CrAlO2Cl2 in Pmm2, Mn-for-Cr substitution (Mn_Cr), 1 in 4
functional: rev-vdW-DF2
substitution energy: 0.8 eV